Simulation summary

triclinic Li₅Nb₅WO₁₈ in P1, gap: HSE06, wavelength: 546, thickness: 500 by r2SCAN with independent particles and HSE06's gap, where absorption reaches 1 per μm -> photon energy at which the absorption coefficient reaches 1 μm⁻¹ 5.42 eV
tetragonal Zn₄Ga₂Te₅ in I4₁/amd by r2SCAN+rVV10 with independent particles and HSE06's gap, where absorption reaches 1 per μm (remark: 0.80 eV above the gap) -> photon energy at which the absorption coefficient reaches 1 μm⁻¹ 1.43 eV
AlNb2O6 in P42/mnm by an independent-particle absorption spectrum (r2SCAN, shifted to HSE06's gap) (remark: by direct transitions alone, 0.03 eV above the indirect gap) -> photon energy at which the absorption coefficient reaches 1 μm⁻¹ 1.63 eV
orthorhombic Ti₂PoO₆ in Pbcn, gap: own, wavelength: 589, thickness: 500 by r2SCAN with independent particles and r2SCANh's gap, where absorption reaches 1 per μm (remark: by direct transitions alone, 0.13 eV above the indirect gap) -> photon energy at which the absorption coefficient reaches 1 μm⁻¹ 3.84 eV
hexagonal K₃LiCuSiAs₃ in P6̄ by r2SCAN with independent particles and HSE06's gap, where absorption reaches 1 per μm (remark: 0.90 eV above the gap) -> photon energy at which the absorption coefficient reaches 1 μm⁻¹ 1.60 eV
monoclinic MgWO₄ in C2/m, gap: own, wavelength: 589, thickness: 500 by r2SCAN with independent particles and r2SCANh's gap, where absorption reaches 1 per μm (remark: by direct transitions alone, 0.52 eV above the indirect gap) -> photon energy at which the absorption coefficient reaches 1 μm⁻¹ 4.50 eV
orthorhombic NaSi₂N₃ in Cmc2₁, gap: HSE06, wavelength: 589, thickness: 500 by r2SCAN+rVV10 with independent particles and HSE06's gap, where absorption reaches 1 per μm (remark: by direct transitions alone, 0.78 eV above the indirect gap) -> photon energy at which the absorption coefficient reaches 1 μm⁻¹ 6.59 eV
orthorhombic ordered K₀.₅Li₅.₅BP₃O₈ in Imm2 by r2SCAN with independent particles and HSE06's gap, where absorption reaches 1 per μm -> photon energy at which the absorption coefficient reaches 1 μm⁻¹ 1.36 eV
Mg6NbO8 in Pmma, gap: G0W0, wavelength: 589, thickness: 500 by r2SCAN with independent particles and G0W0's gap, where absorption reaches 1 per μm (remark: by direct transitions alone, 0.29 eV above the indirect gap) -> photon energy at which the absorption coefficient reaches 1 μm⁻¹ 2.81 eV
gamma′-GaSe by r2SCAN with independent particles and HSE06's gap, where absorption reaches 1 per μm -> photon energy at which the absorption coefficient reaches 1 μm⁻¹ 1.93 eV
orthorhombic HoCuO₃ in Pnma by r2SCAN+U with independent particles and r2SCAN+U's gap, where absorption reaches 1 per μm -> photon energy at which the absorption coefficient reaches 1 μm⁻¹ 0.55 eV
cubic GeSb₁₂O₂₀ in I23 by r2SCAN with independent particles and HSE06's gap, where absorption reaches 1 per μm (remark: by direct transitions alone, 0.51 eV above the indirect gap) -> photon energy at which the absorption coefficient reaches 1 μm⁻¹ 3.86 eV
monoclinic ordered InSe₀.₂₅S₀.₇₅ in Cc, gap: HSE06, wavelength: 633, thickness: 500 by r2SCAN with independent particles and HSE06's gap, where absorption reaches 1 per μm (remark: by direct transitions alone, 0.12 eV above the indirect gap) -> photon energy at which the absorption coefficient reaches 1 μm⁻¹ 2.37 eV
hexagonal DyHS in P6₃/mmc by r2SCAN+rVV10 with independent particles and HSE06's gap, where absorption reaches 1 per μm -> photon energy at which the absorption coefficient reaches 1 μm⁻¹ 2.91 eV
tetragonal Ga₂Se₅ in I4/m, gap: own, wavelength: 800, thickness: 500 by r2SCAN with independent particles and r2SCANh's gap, where absorption reaches 1 per μm (remark: by direct transitions alone, 0.03 eV above the indirect gap) -> photon energy at which the absorption coefficient reaches 1 μm⁻¹ 2.44 eV
triclinic ZrMo₆S₈ in P1 by an independent-particle absorption spectrum (r2SCAN, shifted to HSE06's gap) (remark: by direct transitions alone, 0.16 eV above the indirect gap) -> photon energy at which the absorption coefficient reaches 1 μm⁻¹ 1.26 eV
monoclinic Ga₅As₅H₅IBr₄ in Cm by r2SCAN+rVV10 with independent particles and HSE06's gap, where absorption reaches 1 per μm (remark: 0.33 eV above the gap) -> photon energy at which the absorption coefficient reaches 1 μm⁻¹ 1.89 eV
triclinic YZr₅O₁₂ in P1 by r2SCAN with independent particles and HSE06's gap, where absorption reaches 1 per μm (remark: by direct transitions alone, 0.09 eV above the indirect gap) -> photon energy at which the absorption coefficient reaches 1 μm⁻¹ 2.35 eV
triclinic Be₂Si₆H₁₁ in P1̄ by r2SCAN with independent particles and HSE06's gap, where absorption reaches 1 per μm (remark: by direct transitions alone, 0.33 eV above the indirect gap) -> photon energy at which the absorption coefficient reaches 1 μm⁻¹ 3.42 eV
trigonal Mg₂SnS₂Cl₄ in P3̄m1 by r2SCAN+rVV10 with independent particles and HSE06's gap, where absorption reaches 1 per μm (remark: by direct transitions alone, 0.63 eV above the indirect gap) -> photon energy at which the absorption coefficient reaches 1 μm⁻¹ 3.12 eV
monoclinic Tl₃MoF₆ in P2₁/c, gap: HSE06, wavelength: 215, thickness: 500 by r2SCAN+U with independent particles and HSE06's gap, where absorption reaches 1 per μm (remark: by direct transitions alone, 0.27 eV above the indirect gap) -> photon energy at which the absorption coefficient reaches 1 μm⁻¹ 3.03 eV
InGaO2 in I4/mcm by r2SCAN with independent particles and HSE06's gap, where absorption reaches 1 per μm (remark: by direct transitions alone, 0.38 eV above the indirect gap) -> photon energy at which the absorption coefficient reaches 1 μm⁻¹ 1.58 eV